Calculated properties

r2SCAN+rVV10 gives the 121Sb Mössbauer spectrum of Sn3SbAs2 (Fmm2) a Sb Mössbauer isomer shift with respect to InSb of -0.92 mm/s, a Mössbauer quadrupole coupling of antimony of 4.31 mm/s, an EFG tensor eigenvalue Vzz for Sb of -9.82 ×10²¹ V/m² and an electric field gradient asymmetry η at the antimony nucleus of 0.08.
r²SCAN gives BaSr2Ga (I4/mmm) a single-crystal elastic constant C11 of 32.7 GPa, a single-crystal elastic constant C12 of 9.4 GPa, a single-crystal elastic constant C13 of 10.4 GPa, a single-crystal elastic constant C33 of 24.2 GPa, a single-crystal elastic constant C44 of 10.9 GPa and a single-crystal elastic constant C66 of 14.2 GPa.
r²SCAN predicts that HfNb2B6 (P6/mmm) has a plasma frequency ωp of 6.84 eV, a root mean square (RMS) electron velocity on the Fermi surface of 8.12 ×10⁵ m/s, an interconnect figure of merit ρλ of 8.87 ×10⁻¹⁶ Ω m², a minimum unscreened plasma frequency of 6.82 eV, a largest intraband plasma frequency of 6.88 eV and a ρ0λ along the best axis of 8.75 ×10⁻¹⁶ Ω m².
r2SCAN+rVV10 shifted to the HSE06 gap gives C6H8CoO4 (P2/c) a threshold energy for direct absorption of 1 per micrometer of 5.22 eV, a calculated blueshift of the absorption onset from the bandgap of 0.03 eV, a threshold energy for direct absorption of 10 per micrometer of 5.68 eV, an α at 589 nm (direct transitions only) of 0.00 per μm and a η_max of an ideal 0.5 μm thick solar cell (direct transitions only) of 0.0 %.